Relaxed structures from a DFT study of Be on Si's site next to Mg on Si's site in SiC (P63mc)

They can include metastable forms and reference structures, such as a clean host or a free molecule. Learned potentials proposed many of the starting structures, and made any amorphous part.

A periodic cell (BeC200MgSi198, net moment 2 μB), relaxed in DD-r2SCAN (15.1% exact exchange):
400
Lattice="15.3472 0 0 -7.6736 13.291 0 0 0 20.0951" pbc="T T T"
Si -1.536 2.659 -0.001
Si 1.533 2.659 -0.002
Si 4.603 2.657 -0.002
Si 10.743 2.658 -0.002
Si -3.07 5.317 -0.001
Si -0.001 5.317 0
Si 3.068 5.316 0
Si -1.535 7.974 -0.001
Si 1.534 7.974 0
Si 4.603 7.973 -0.001
C 3.06 0.003 1.871
C 12.279 0.001 1.878
C 15.344 0.001 1.88
C -1.536 2.659 1.883
C 1.532 2.659 1.883
C 4.602 2.656 1.882
C 7.672 2.657 1.882
C 10.743 2.658 1.882
C -3.07 5.317 1.884
C -0.001 5.317 1.884
C 3.069 5.315 1.884
C 6.137 5.315 1.881
C 9.209 5.316 1.881
C -1.535 7.975 1.883
C 1.535 7.973 1.883
C 4.604 7.972 1.882
C 7.673 7.973 1.882
C 10.742 7.972 1.879
C -3.071 10.628 1.872
C 0 10.631 1.879
C 3.07 10.628 1.877
C 6.138 10.632 1.88
C 9.205 10.632 1.877
C -1.537 13.288 1.877
C 1.534 13.289 1.881
Si -0.002 1.772 2.511
Si 3.066 1.772 2.508
Si 6.136 1.768 2.508
Si 9.208 1.771 2.506
Si 12.277 1.772 2.51
Si -1.535 4.431 2.512
Si 1.533 4.431 2.512
Si 4.603 4.428 2.512
Si 7.673 4.432 2.504
Si 10.743 4.43 2.511
Si -3.069 7.09 2.511
Si 0 7.09 2.514
Si 3.068 7.087 2.513
Si 6.138 7.087 2.51
Si 9.208 7.088 2.51
Si -4.608 9.745 2.5
Si -1.533 9.747 2.511
Si 1.534 9.745 2.514
Si 4.604 9.744 2.508
Si 7.672 9.745 2.509
Si -6.144 12.404 2.504
Si -3.082 12.403 2.483
Si -0.003 12.399 2.509
Si 3.073 12.4 2.496
Si 6.138 12.404 2.507
C -0.003 1.773 4.402
C 3.064 1.772 4.4
C 6.134 1.762 4.402
C 9.209 1.77 4.398
C 12.277 1.771 4.402
C -1.536 4.432 4.403
C 1.533 4.431 4.403
C 4.604 4.425 4.404
C 7.674 4.436 4.39
C 10.743 4.43 4.403
C -3.069 7.091 4.402
C -0.001 7.091 4.403
C 3.07 7.086 4.403
C 6.14 7.086 4.401
C 9.21 7.089 4.401
C -4.613 9.743 4.388
C 1.533 9.746 4.399
C 4.607 9.742 4.398
C 7.672 9.745 4.399
C -1.534 9.752 4.4
C -6.15 12.403 4.394
C -3.103 12.397 4.357
C -0.006 12.401 4.399
C 3.084 12.393 4.381
C 6.138 12.402 4.398
Si 15.341 0 5.02
Si -1.536 2.66 5.023
Si 1.531 2.66 5.023
Si 4.602 2.652 5.025
Si 7.67 2.656 5.009
Si 10.743 2.657 5.023
Si -3.069 5.319 5.024
Si -0.001 5.32 5.024
Si 3.069 5.315 5.025
Si 6.138 5.314 5.022
Si 9.209 5.317 5.022
Si -4.601 7.978 5.02
Si -1.534 7.982 5.026
Si 1.535 7.977 5.028
Si 4.605 7.971 5.021
Si 7.674 7.973 5.022
Si -3.07 10.641 4.99
Si 3.069 10.624 5.018
Si 6.138 10.63 5.021
Si 9.205 10.633 5.019
Si -4.621 13.289 5.012
Si -1.567 13.26 4.991
Si 1.541 13.28 4.984
Si 4.607 13.289 5.018
Si -0.002 10.633 5.063
C -3.188 10.608 6.844
C -1.808 13.079 6.817
C 1.729 13.174 6.831
C 3.015 0.005 6.898
C 15.337 0.001 6.905
C 4.598 2.649 6.912
C -1.536 2.663 6.909
C 1.527 2.665 6.908
C 10.746 2.661 6.911
C 7.672 2.793 6.862
C -3.065 5.322 6.909
C -0.001 5.32 6.908
C 3.069 5.312 6.909
C 6.134 5.326 6.907
C 9.219 5.334 6.907
C -4.597 7.992 6.905
C -1.527 7.98 6.908
C 1.538 7.965 6.911
C 4.61 7.972 6.906
C 7.677 7.976 6.907
C 0.015 10.617 6.913
C 3.095 10.616 6.903
C 6.141 10.63 6.906
C 9.196 10.634 6.904
C 4.627 13.288 6.904
Mg 7.6 0.76 7.534
Si 1.509 0.898 7.538
Si 4.553 0.866 7.539
Si 10.775 0.893 7.543
Si 13.818 0.893 7.539
Si 3.065 3.543 7.539
Si 6.125 3.547 7.543
Si -0.003 3.553 7.537
Si 9.215 3.552 7.541
Si 12.281 3.552 7.538
Si -1.53 6.211 7.538
Si 1.535 6.203 7.538
Si 4.599 6.203 7.539
Si 7.675 6.205 7.537
Si 10.755 6.214 7.54
Si 3.07 8.846 7.538
Si 0.006 8.885 7.537
Si 6.141 8.86 7.536
Si 9.21 8.867 7.537
Si -4.626 11.544 7.545
Si 1.523 11.46 7.543
Si 4.61 11.516 7.538
Si 7.667 11.522 7.538
Si -3.038 8.871 7.551
Be -1.356 11.552 7.641
C 1.528 0.89 9.428
C 4.594 0.885 9.428
C 10.749 0.888 9.43
C 13.813 0.889 9.428
C -0.002 3.548 9.428
C 3.068 3.544 9.429
C 6.135 3.547 9.432
C 9.21 3.55 9.431
C 12.277 3.548 9.428
C -1.534 6.206 9.428
C 1.536 6.202 9.429
C 4.603 6.203 9.428
C 7.674 6.204 9.427
C 10.746 6.208 9.428
C -3.064 8.865 9.429
C 0.004 8.86 9.431
C 3.072 8.857 9.428
C 6.14 8.861 9.427
C 9.21 8.864 9.426
C -4.606 11.524 9.427
C -1.529 11.511 9.446
C 1.54 11.511 9.432
C 4.606 11.519 9.428
C 7.673 11.521 9.427
C 7.671 0.885 9.669
Si -1.534 2.662 10.05
Si 1.532 2.661 10.05
Si -3.067 5.321 10.049
Si 0 5.32 10.049
Si 3.068 5.317 10.05
Si 9.212 5.325 10.05
Si -4.599 7.983 10.047
Si -1.528 7.98 10.049
Si 1.532 7.976 10.049
Si 4.605 7.975 10.049
Si 7.676 7.977 10.048
Si -6.136 10.636 10.048
Si -3.044 10.648 10.032
Si -0.021 10.638 10.046
Si 6.141 10.633 10.049
Si -0.002 0.001 10.05
Si 3.061 0 10.051
Si 4.601 2.655 10.052
Si 7.673 2.692 10.072
Si 10.745 2.662 10.053
Si 6.138 5.322 10.05
Si 3.072 10.628 10.05
Si -1.576 13.239 10.058
Si 1.568 13.267 10.068
Si 4.611 13.289 10.051
C -0.001 0.001 11.933
C 3.066 0.001 11.934
C 12.28 0 11.934
C -1.535 2.66 11.933
C 1.534 2.66 11.933
C 4.604 2.659 11.935
C 10.744 2.66 11.935
C -3.069 5.318 11.933
C 0 5.318 11.933
C 3.07 5.317 11.933
C 6.139 5.32 11.934
C 9.21 5.321 11.934
C -4.603 7.977 11.931
C -1.534 7.976 11.933
C 1.537 7.974 11.934
C 4.606 7.975 11.933
C 7.675 7.976 11.932
C -6.139 10.634 11.932
C -3.074 10.632 11.932
C 0.007 10.63 11.941
C 3.073 10.631 11.935
C 6.14 10.633 11.933
C 6.133 0.003 11.956
C 7.674 2.671 11.957
C 1.544 13.287 11.954
Si 0 1.773 12.561
Si 3.068 1.773 12.562
Si 6.136 1.775 12.568
Si 9.211 1.774 12.568
Si 12.279 1.773 12.563
Si -1.534 4.433 12.561
Si 1.534 4.432 12.561
Si 4.604 4.432 12.562
Si 7.675 4.444 12.571
Si 10.744 4.434 12.562
Si -3.068 7.092 12.56
Si 0.001 7.091 12.561
Si 3.07 7.089 12.561
Si 6.139 7.091 12.562
Si 9.211 7.093 12.561
Si -4.602 9.749 12.56
Si 1.535 9.746 12.564
Si 4.606 9.746 12.562
Si 7.675 9.748 12.56
Si -1.535 9.751 12.559
Si -6.14 12.405 12.562
Si -3.077 12.398 12.566
Si -0.002 12.399 12.566
Si 3.079 12.398 12.571
Si 6.141 12.404 12.562
C 0 1.773 14.451
C 3.069 1.773 14.452
C 6.138 1.775 14.457
C 9.209 1.773 14.455
C 12.278 1.773 14.452
C -1.535 4.431 14.451
C 1.535 4.431 14.451
C 4.605 4.431 14.452
C 7.674 4.435 14.458
C 10.743 4.431 14.452
C -3.069 7.09 14.451
C 0.001 7.089 14.451
C 3.07 7.089 14.452
C 6.139 7.09 14.451
C 9.209 7.09 14.451
C -4.605 9.747 14.451
C -1.535 9.747 14.452
C 1.537 9.746 14.454
C 4.605 9.746 14.452
C 7.674 9.747 14.45
C -6.14 12.405 14.451
C -3.072 12.405 14.456
C 0 12.405 14.455
C 3.072 12.403 14.457
C 6.139 12.405 14.451
Si 0 0 15.071
Si 3.068 0.001 15.072
Si 6.138 0 15.072
Si 9.209 -0.001 15.074
Si 12.279 0 15.074
Si -1.534 2.66 15.072
Si 1.534 2.66 15.071
Si 4.603 2.66 15.073
Si 7.673 2.661 15.074
Si 10.744 2.66 15.073
Si -3.069 5.318 15.071
Si 0 5.318 15.072
Si 3.069 5.317 15.072
Si 6.138 5.319 15.074
Si 9.21 5.319 15.074
Si -4.604 7.976 15.071
Si -1.534 7.976 15.071
Si 1.535 7.974 15.072
Si 4.604 7.975 15.072
Si 7.674 7.976 15.071
Si -6.139 10.633 15.071
Si -3.07 10.632 15.072
Si 0 10.631 15.072
Si 3.071 10.63 15.074
Si 6.139 10.632 15.071
C -0.001 0.001 16.954
C 3.068 0.001 16.955
C 6.138 0 16.956
C 9.209 0 16.956
C 12.278 0.001 16.956
C -1.535 2.659 16.955
C 1.534 2.659 16.955
C 4.603 2.659 16.956
C 7.674 2.659 16.957
C 10.743 2.659 16.956
C -3.069 5.317 16.955
C 0 5.317 16.956
C 3.069 5.316 16.956
C 6.138 5.317 16.957
C 9.209 5.317 16.957
C -4.604 7.974 16.955
C -1.535 7.974 16.955
C 1.535 7.974 16.956
C 4.604 7.974 16.955
C 7.673 7.975 16.955
C -6.14 10.633 16.954
C -3.07 10.632 16.955
C 0 10.632 16.955
C 3.07 10.632 16.957
C 6.139 10.633 16.955
Si 1.533 0.887 17.581
Si 4.603 0.886 17.582
Si 7.673 0.886 17.583
Si 10.743 0.886 17.583
Si 13.812 0.887 17.583
Si -0.001 3.545 17.584
Si 3.068 3.545 17.584
Si 6.138 3.544 17.584
Si 9.208 3.545 17.584
Si 12.278 3.545 17.584
Si -1.535 6.203 17.584
Si 1.534 6.202 17.584
Si 4.603 6.202 17.584
Si 7.673 6.203 17.584
Si 10.744 6.203 17.583
Si -3.069 8.86 17.582
Si 0 8.86 17.583
Si 3.069 8.859 17.584
Si 6.139 8.86 17.583
Si 9.208 8.861 17.582
Si -4.605 11.519 17.581
Si -1.535 11.518 17.582
Si 1.534 11.518 17.583
Si 4.604 11.519 17.583
Si 7.673 11.519 17.582
C 1.531 0.888 19.469
C 4.603 0.886 19.471
C 7.673 0.886 19.472
C 10.742 0.886 19.473
C 13.812 0.887 19.471
C -0.001 3.545 19.474
C 3.068 3.544 19.474
C 6.138 3.544 19.473
C 9.208 3.544 19.474
C 12.277 3.545 19.474
C -1.535 6.202 19.474
C 1.534 6.202 19.474
C 4.603 6.202 19.473
C 7.673 6.202 19.473
C 10.743 6.202 19.472
C -3.07 8.858 19.47
C 0 8.859 19.473
C 3.069 8.859 19.472
C 6.138 8.86 19.473
C 9.208 8.86 19.472
C -4.606 11.519 19.47
C -1.535 11.518 19.47
C 1.535 11.518 19.472
C 4.604 11.519 19.472
C 7.672 11.519 19.471
Si -0.002 0.001 20.091
Si 3.065 0.001 20.086
Si 6.138 -0.001 20.089
Si 9.207 -0.001 20.092
Si 12.278 0.001 20.09
Si 7.672 2.657 20.092
Si 6.137 5.316 20.093
Si 9.209 5.316 20.092
Si -4.604 7.973 20.091
Si 7.673 7.974 20.093
Si -3.07 10.63 20.087
Si 0 10.632 20.092
Si 3.069 10.63 20.091
Si 6.138 10.632 20.092
Si 9.207 10.633 20.089

A periodic cell (BeC200MgSi198, charge -1, net moment 1 μB), relaxed in DD-r2SCAN (15.1% exact exchange):
400
Lattice="15.3472 0 0 -7.6736 13.291 0 0 0 20.0951" pbc="T T T"
Si -1.536 2.66 0
Si 1.533 2.66 -0.001
Si 4.603 2.659 -0.002
Si 10.743 2.66 -0.002
Si -3.07 5.318 0
Si -0.001 5.318 0.001
Si 3.068 5.317 0.001
Si -1.535 7.975 0
Si 1.534 7.974 0.001
Si 4.603 7.974 -0.001
Si 7.673 7.975 -0.002
Si 0 10.633 -0.001
Si 6.138 10.633 -0.002
C 3.06 0.005 1.87
C 6.136 0 1.875
C 9.207 0 1.879
C 12.279 0.003 1.877
C 15.344 0.002 1.881
C -1.536 2.66 1.884
C 1.532 2.66 1.883
C 4.602 2.659 1.88
C 7.672 2.661 1.878
C 10.743 2.66 1.88
C -3.07 5.319 1.884
C -0.001 5.318 1.885
C 3.069 5.317 1.884
C 6.135 5.319 1.876
C 9.211 5.32 1.876
C -4.604 7.975 1.879
C -1.535 7.977 1.883
C 1.534 7.975 1.883
C 4.603 7.975 1.882
C 7.673 7.975 1.881
C -3.071 10.629 1.872
C 0 10.632 1.879
C 3.069 10.63 1.877
C 6.138 10.633 1.881
C 9.205 10.634 1.878
Si -0.002 1.774 2.513
Si 3.067 1.774 2.51
Si 6.137 1.772 2.51
Si 9.207 1.776 2.507
Si 12.276 1.774 2.512
Si -1.536 4.433 2.514
Si 1.534 4.432 2.514
Si 4.604 4.43 2.513
Si 7.673 4.438 2.502
Si 10.742 4.432 2.512
Si -3.069 7.091 2.513
Si 0 7.091 2.516
Si 3.069 7.089 2.515
Si 6.138 7.089 2.511
Si 9.209 7.09 2.511
Si -4.607 9.747 2.503
Si -1.532 9.75 2.514
Si 1.534 9.747 2.516
Si 4.603 9.746 2.511
Si 7.672 9.747 2.511
Si -6.143 12.406 2.507
Si -3.081 12.405 2.484
Si -0.003 12.402 2.509
Si 3.073 12.402 2.497
Si 6.137 12.405 2.51
C -0.003 1.774 4.402
C 3.064 1.774 4.399
C 6.135 1.768 4.395
C 9.208 1.776 4.392
C 12.277 1.773 4.401
C -1.536 4.433 4.403
C 1.533 4.433 4.403
C 4.604 4.428 4.402
C 7.673 4.446 4.374
C 10.743 4.432 4.402
C -3.068 7.093 4.402
C -0.001 7.093 4.404
C 3.07 7.088 4.403
C 6.139 7.091 4.4
C 9.211 7.093 4.4
C -4.612 9.747 4.389
C 1.533 9.748 4.399
C 4.606 9.745 4.399
C 7.672 9.748 4.4
C -1.533 9.755 4.401
C -6.15 12.406 4.395
C -3.103 12.4 4.355
C -0.006 12.404 4.396
C 3.084 12.395 4.379
C 6.137 12.405 4.399
Si 3.055 0.001 5.016
Si 12.278 0 5.021
Si 15.342 0.002 5.023
Si -1.537 2.661 5.026
Si 1.532 2.661 5.025
Si 4.605 2.652 5.027
Si 7.669 2.674 5.019
Si 10.739 2.658 5.025
Si -3.071 5.321 5.025
Si -0.001 5.322 5.026
Si 3.071 5.316 5.026
Si 6.142 5.316 5.022
Si 9.205 5.319 5.022
Si -4.601 7.981 5.022
Si -1.535 7.985 5.028
Si 1.536 7.979 5.03
Si 4.605 7.974 5.024
Si 7.675 7.975 5.023
Si -6.141 10.635 5.021
Si -3.069 10.647 4.995
Si 3.068 10.627 5.022
Si 6.137 10.632 5.023
Si -1.566 13.268 4.991
Si 1.539 13.288 4.979
Si -0.002 10.638 5.068
C 7.671 2.776 6.838
C -3.18 10.616 6.848
C -1.808 13.075 6.809
C 1.744 13.163 6.817
C 3.018 0.007 6.9
C 15.337 0.003 6.907
C 4.602 2.648 6.909
C -1.537 2.664 6.91
C 1.528 2.666 6.909
C 10.743 2.661 6.908
C -3.066 5.323 6.908
C -0.001 5.321 6.909
C 3.071 5.312 6.909
C 6.132 5.328 6.906
C 9.219 5.335 6.905
C -4.595 7.995 6.906
C -1.527 7.982 6.909
C 1.539 7.966 6.912
C 4.609 7.974 6.907
C 7.677 7.978 6.907
C 0.017 10.618 6.915
C 3.094 10.617 6.906
C 6.141 10.632 6.907
C 9.197 10.637 6.906
C 4.625 13.289 6.906
Si 1.512 0.898 7.54
Si 4.563 0.865 7.545
Si 13.816 0.893 7.541
Si 3.072 3.541 7.539
Si 6.15 3.538 7.529
Si 9.191 3.541 7.529
Si -0.003 3.552 7.538
Si 12.274 3.551 7.538
Si -1.532 6.212 7.538
Si 1.537 6.203 7.538
Si 4.604 6.202 7.537
Si 7.674 6.202 7.534
Si 10.75 6.213 7.539
Si 3.071 8.849 7.54
Si 0.006 8.889 7.539
Si 6.142 8.86 7.537
Si 9.211 8.868 7.537
Si -4.621 11.546 7.547
Si 4.608 11.517 7.541
Si 7.668 11.523 7.539
Mg 7.61 0.799 7.554
Si 10.771 0.896 7.551
Si -3.038 8.878 7.552
Si 1.52 11.462 7.553
Be -1.35 11.562 7.649
C 1.531 0.888 9.43
C 4.604 0.881 9.432
C 10.742 0.883 9.434
C 13.811 0.887 9.43
C -0.001 3.546 9.428
C 3.07 3.542 9.429
C 6.143 3.538 9.426
C 9.203 3.54 9.426
C 12.276 3.546 9.428
C -1.534 6.205 9.429
C 1.537 6.201 9.429
C 4.606 6.2 9.428
C 7.674 6.202 9.426
C 10.744 6.206 9.427
C -3.065 8.866 9.43
C 0.005 8.858 9.433
C 3.073 8.857 9.43
C 6.141 8.86 9.427
C 9.21 8.863 9.427
C -4.604 11.523 9.429
C 1.54 11.512 9.438
C 4.606 11.518 9.43
C 7.673 11.52 9.428
C -1.527 11.515 9.454
C 7.673 0.865 9.601
Si 4.612 2.65 10.044
Si -1.537 2.661 10.048
Si 1.535 2.66 10.048
Si 10.735 2.657 10.046
Si -3.069 5.319 10.047
Si 0.001 5.319 10.048
Si 3.071 5.314 10.047
Si 6.143 5.306 10.045
Si 9.207 5.309 10.044
Si -4.598 7.98 10.046
Si -1.528 7.981 10.048
Si 1.533 7.977 10.048
Si 4.606 7.972 10.048
Si 7.676 7.973 10.046
Si -6.133 10.636 10.048
Si -0.022 10.643 10.045
Si 6.139 10.632 10.049
Si -3.037 10.655 10.035
Si -0.001 0.001 10.05
Si 3.074 0.001 10.051
Si 12.274 -0.001 10.052
Si 7.673 2.627 10.062
Si 3.066 10.632 10.052
Si -1.523 13.262 10.068
Si 1.517 13.288 10.074
C -0.001 0 11.934
C 3.066 -0.001 11.938
C -1.535 2.658 11.933
C 1.535 2.658 11.934
C 4.606 2.657 11.934
C 10.742 2.657 11.934
C -3.069 5.317 11.933
C 0 5.317 11.933
C 3.071 5.315 11.933
C 6.141 5.316 11.933
C 9.209 5.317 11.932
C -4.603 7.975 11.932
C -1.534 7.975 11.934
C 1.538 7.973 11.935
C 4.607 7.972 11.933
C 7.675 7.974 11.932
C -6.139 10.633 11.933
C -3.075 10.631 11.937
C 0.007 10.629 11.945
C 3.075 10.629 11.939
C 6.14 10.631 11.934
C 4.607 13.289 11.937
C 7.674 2.67 11.957
C -1.551 13.285 11.97
C 1.553 13.278 11.965
Si 0 1.773 12.56
Si 3.072 1.771 12.56
Si 6.141 1.767 12.566
Si 9.206 1.767 12.565
Si 12.276 1.771 12.56
Si -1.535 4.431 12.559
Si 1.536 4.431 12.559
Si 4.607 4.427 12.558
Si 7.675 4.43 12.568
Si 10.742 4.429 12.559
Si -3.068 7.09 12.558
Si 0.001 7.091 12.559
Si 3.07 7.087 12.559
Si 6.14 7.086 12.558
Si 9.211 7.087 12.557
Si -4.6 9.748 12.559
Si 1.535 9.747 12.563
Si 4.605 9.744 12.561
Si 7.675 9.746 12.559
Si -1.534 9.752 12.559
Si -6.138 12.405 12.56
Si -3.072 12.4 12.572
Si -0.002 12.403 12.567
Si 3.074 12.399 12.574
Si 6.14 12.404 12.561
C 9.209 7.088 14.45
C 0 1.772 14.451
C 3.069 1.772 14.452
C 6.138 1.774 14.46
C 9.21 1.772 14.459
C 12.278 1.771 14.452
C -1.535 4.431 14.451
C 1.535 4.431 14.451
C 4.605 4.43 14.452
C 7.674 4.435 14.459
C 10.743 4.43 14.451
C -3.069 7.089 14.45
C 0.001 7.089 14.452
C 3.071 7.088 14.451
C 6.14 7.088 14.45
C -4.606 9.745 14.452
C -1.536 9.747 14.454
C 1.538 9.745 14.457
C 4.606 9.745 14.453
C 7.674 9.746 14.45
C -6.14 12.404 14.452
C -3.076 12.401 14.464
C 0.001 12.403 14.461
C 3.076 12.4 14.464
C 6.14 12.404 14.452
Si 0 -0.001 15.07
Si 3.068 -0.001 15.073
Si 6.137 -0.001 15.072
Si 12.279 -0.001 15.074
Si -1.535 2.658 15.07
Si 1.535 2.658 15.07
Si 4.605 2.658 15.072
Si 7.673 2.659 15.072
Si 10.742 2.658 15.072
Si -3.07 5.317 15.069
Si 0 5.317 15.07
Si 3.07 5.316 15.07
Si 6.139 5.317 15.072
Si 9.209 5.317 15.072
Si -4.605 7.975 15.069
Si -1.535 7.976 15.07
Si 1.536 7.974 15.071
Si 4.605 7.973 15.07
Si 7.674 7.974 15.069
Si -6.139 10.632 15.07
Si -3.071 10.631 15.073
Si 0.001 10.632 15.072
Si 3.072 10.63 15.075
Si 6.14 10.632 15.07
Si 1.536 13.289 15.073
C -0.001 0.001 16.955
C 3.067 0.001 16.957
C 6.138 0 16.958
C 9.209 0 16.958
C 12.279 0.001 16.958
C -1.535 2.659 16.955
C 1.534 2.659 16.955
C 4.602 2.659 16.957
C 7.674 2.659 16.958
C 10.744 2.659 16.957
C -3.069 5.317 16.955
C 0 5.317 16.955
C 3.069 5.316 16.955
C 6.138 5.317 16.957
C 9.209 5.317 16.956
C -4.604 7.974 16.954
C -1.534 7.974 16.955
C 1.535 7.973 16.957
C 4.604 7.974 16.955
C 7.673 7.975 16.954
C -6.14 10.633 16.955
C -3.07 10.631 16.958
C 0 10.631 16.957
C 3.07 10.631 16.959
C 6.139 10.633 16.955
Si 1.533 0.888 17.582
Si 4.603 0.887 17.582
Si 7.673 0.886 17.583
Si 10.743 0.887 17.584
Si 13.813 0.887 17.583
Si -0.001 3.545 17.583
Si 3.069 3.545 17.584
Si 6.138 3.544 17.583
Si 9.208 3.545 17.583
Si 12.278 3.545 17.583
Si -1.535 6.203 17.583
Si 1.534 6.202 17.584
Si 4.603 6.202 17.583
Si 7.673 6.203 17.582
Si 10.744 6.203 17.582
Si -3.069 8.859 17.582
Si 0 8.86 17.584
Si 3.069 8.859 17.584
Si 6.139 8.86 17.583
Si 9.208 8.86 17.582
Si -4.605 11.519 17.582
Si -1.535 11.518 17.582
Si 1.534 11.518 17.584
Si 4.604 11.519 17.584
Si 7.673 11.52 17.582
C 1.531 0.889 19.47
C 4.602 0.887 19.471
C 7.673 0.887 19.471
C 10.743 0.887 19.473
C 13.812 0.889 19.472
C -0.001 3.546 19.474
C 3.067 3.545 19.474
C 6.137 3.545 19.472
C 9.208 3.545 19.472
C 12.278 3.546 19.473
C -1.535 6.203 19.474
C 1.534 6.202 19.474
C 4.602 6.203 19.472
C 7.673 6.203 19.472
C 10.744 6.203 19.471
C -3.069 8.859 19.471
C 0 8.86 19.474
C 3.069 8.859 19.473
C 6.138 8.861 19.473
C 9.208 8.861 19.472
C -4.606 11.519 19.471
C -1.535 11.518 19.471
C 1.535 11.519 19.473
C 4.604 11.519 19.473
C 7.672 11.52 19.472
Si -0.002 0.002 20.093
Si 3.065 0.003 20.087
Si 6.138 0 20.09
Si 9.207 0 20.092
Si 12.278 0.002 20.091
Si 7.672 2.659 20.092
Si 6.136 5.318 20.092
Si 9.21 5.318 20.091
Si -4.604 7.974 20.092
Si -6.14 10.634 20.091
Si -3.069 10.631 20.088
Si 3.069 10.631 20.092
